Computed values

crystal, space group, system, method, result
GeTcO4, P2_1/c, -, r²SCAN, formation energy -1.73 eV/atom
La2PNSe4, P2_1, -, r2SCAN+rVV10, volume 23.4 Å³/atom
TcAs4 (1-11) surface, P-1, -, r²SCAN, surface energy 0.89 J/m2
Ba2NiRuTe6, P2/m, -, r²SCAN, volume 32.4 Å³/atom
SrZnTeO5, C2/c, -, r2SCANh, net magnetic moment 0.00 μB/atom
AgAuRu2Se5, Pca2_1, no spin, r2SCAN+rVV10, density 8.95 g/cm³; cohesive energy 4.10 eV/atom; states at Fermi level 0.157 per eV per atom
alpha-B2O3, P3_121, -, r2SCANh, net magnetic moment 0.00 μB/atom
(O2)Al2F8, Immm, -, r2SCAN+rVV10, formation energy -2.52 eV/atom